[r²SCAN] Sc3Mg3In2 (space group #6): plasma frequency = 2.83 eV, rms Fermi velocity = 3.30 ×10⁵ m/s, resistivity times mean free path = 23.3 ×10⁻¹⁶ Ω m², lowest plasma frequency = 2.54 eV, highest plasma frequency = 3.27 eV, resistivity times mean free path along best axis = 19.9 ×10⁻¹⁶ Ω m²
[r²SCAN] Mg6Ag5In (space group Immm): plasma frequency = 6.92 eV, rms Fermi velocity = 11.5 ×10⁵ m/s, resistivity times mean free path = 12.2 ×10⁻¹⁶ Ω m², lowest plasma frequency = 6.50 eV, highest plasma frequency = 7.26 eV, resistivity times mean free path along best axis = 10.9 ×10⁻¹⁶ Ω m²
[r²SCAN] Fe2Pt8Zn (space group #12): plasma frequency = 3.53 eV, rms Fermi velocity = 3.30 ×10⁵ m/s, resistivity times mean free path = 15.8 ×10⁻¹⁶ Ω m², lowest plasma frequency = 3.37 eV, highest plasma frequency = 3.61 eV, resistivity times mean free path along best axis = 13.6 ×10⁻¹⁶ Ω m²
[r²SCAN] Mg5AuZn2 (space group I4/mcm): plasma frequency = 5.20 eV, rms Fermi velocity = 8.80 ×10⁵ m/s, resistivity times mean free path = 16.8 ×10⁻¹⁶ Ω m², lowest plasma frequency = 5.15 eV, highest plasma frequency = 5.29 eV, resistivity times mean free path along best axis = 16.1 ×10⁻¹⁶ Ω m²
[r²SCAN] MgIrCu (space group Imma): plasma frequency = 4.58 eV, rms Fermi velocity = 4.92 ×10⁵ m/s, resistivity times mean free path = 12.4 ×10⁻¹⁶ Ω m², lowest plasma frequency = 3.63 eV, highest plasma frequency = 5.60 eV, resistivity times mean free path along best axis = 9.05 ×10⁻¹⁶ Ω m²
[r²SCAN] W2CrRh9 (space group #123): plasma frequency = 4.69 eV, rms Fermi velocity = 4.06 ×10⁵ m/s, resistivity times mean free path = 10.2 ×10⁻¹⁶ Ω m², lowest plasma frequency = 3.86 eV, highest plasma frequency = 5.06 eV, resistivity times mean free path along best axis = 8.70 ×10⁻¹⁶ Ω m²
[r²SCAN] Ti3PdZn2 (space group #99): plasma frequency = 2.59 eV, rms Fermi velocity = 2.74 ×10⁵ m/s, resistivity times mean free path = 21.3 ×10⁻¹⁶ Ω m², lowest plasma frequency = 0.96 eV, highest plasma frequency = 3.10 eV, resistivity times mean free path along best axis = 15.1 ×10⁻¹⁶ Ω m²
[r²SCAN] AgRhTeO6 (space group P-31c): plasma frequency = 0.83 eV, rms Fermi velocity = 0.94 ×10⁵ m/s, resistivity times mean free path = 72.3 ×10⁻¹⁶ Ω m², lowest plasma frequency = 0.83 eV, highest plasma frequency = 0.85 eV, resistivity times mean free path along best axis = 71.6 ×10⁻¹⁶ Ω m²
[r²SCAN] Y2NiIr2 (space group C2/c): plasma frequency = 2.64 eV, rms Fermi velocity = 2.78 ×10⁵ m/s, resistivity times mean free path = 21.1 ×10⁻¹⁶ Ω m², lowest plasma frequency = 2.49 eV, highest plasma frequency = 2.89 eV, resistivity times mean free path along best axis = 17.3 ×10⁻¹⁶ Ω m²
[r²SCAN] Y4Rh2Zn5 (space group #10): plasma frequency = 4.00 eV, rms Fermi velocity = 4.39 ×10⁵ m/s, resistivity times mean free path = 14.7 ×10⁻¹⁶ Ω m², lowest plasma frequency = 3.81 eV, highest plasma frequency = 4.21 eV, resistivity times mean free path along best axis = 13.8 ×10⁻¹⁶ Ω m²
[r²SCAN] Sc5PdPt4 (space group P4/mmm): plasma frequency = 6.49 eV, rms Fermi velocity = 7.24 ×10⁵ m/s, resistivity times mean free path = 8.74 ×10⁻¹⁶ Ω m², lowest plasma frequency = 5.92 eV, highest plasma frequency = 6.76 eV, resistivity times mean free path along best axis = 8.12 ×10⁻¹⁶ Ω m²
[r²SCAN] YMgNi2Ge2 (space group #164): plasma frequency = 5.21 eV, rms Fermi velocity = 5.91 ×10⁵ m/s, resistivity times mean free path = 10.9 ×10⁻¹⁶ Ω m², lowest plasma frequency = 3.97 eV, highest plasma frequency = 5.73 eV, resistivity times mean free path along best axis = 9.15 ×10⁻¹⁶ Ω m²
[r²SCAN] Sr8MgGa2 (space group C2/m): plasma frequency = 1.42 eV, rms Fermi velocity = 2.69 ×10⁵ m/s, resistivity times mean free path = 71.5 ×10⁻¹⁶ Ω m², lowest plasma frequency = 1.38 eV, highest plasma frequency = 1.50 eV, resistivity times mean free path along best axis = 65.7 ×10⁻¹⁶ Ω m²
[r²SCAN] NbFe4In (space group #216): plasma frequency = 2.39 eV, rms Fermi velocity = 2.84 ×10⁵ m/s, resistivity times mean free path = 26.8 ×10⁻¹⁶ Ω m², spin polarisation of current = 58 %
[r²SCAN+U] BaNdMn2O6 (space group #123): plasma frequency = 3.55 eV, rms Fermi velocity = 7.80 ×10⁵ m/s, resistivity times mean free path = 30.5 ×10⁻¹⁶ Ω m², lowest plasma frequency = 3.52 eV, highest plasma frequency = 3.60 eV, resistivity times mean free path along best axis = 30.3 ×10⁻¹⁶ Ω m²
[r²SCAN] Nb2CrSi2 (space group P4/mbm): plasma frequency = 2.74 eV, rms Fermi velocity = 3.12 ×10⁵ m/s, resistivity times mean free path = 24.6 ×10⁻¹⁶ Ω m², lowest plasma frequency = 2.41 eV, highest plasma frequency = 3.30 eV, resistivity times mean free path along best axis = 18.9 ×10⁻¹⁶ Ω m²